First-principles data

Formula; Case; Method; Remark; Result
V_O–N complex near the a-Al2O3/a-InGaZnO4 interface; at a depth of 6.6 Å in amorphous InGaZnO4 from interface 2; r²SCAN; "one site in one model; the glass itself may hold the carrier; the defect moves or rebonds away from this site; includes a wider rearrangement of the stack; an unsure charge correction; the same calculation in HSE06 missed its lab check"; transition level above valence band of amorphous InGaZnO4 (+5/-1) 1.07 eV
N on O's site near the interface of amorphous SiO2 on amorphous InGaZnO4; 0.8 Å into the amorphous InGaZnO4 from interface 1, at a site bonded to 1 Ga + 1 In + 1 Si; HISS; "one site in one model; a metastable level in HSE06; the glass itself may hold the carrier; the same calculation in HSE06 missed its lab check"; transition level above valence band of amorphous InGaZnO4 (0/-1) 2.79 eV